Calculated properties

Within r2SCAN, Hᵢ diffusion in dinickel silicide (Pnma, no. 62) (remark: not checked against measurements; reaching this path from the most stable site may cost more) is found to have a diffusion barrier along [010] without ZPE correction of 0.43 eV and an Em along [010] (with ZPE) of 0.45 eV.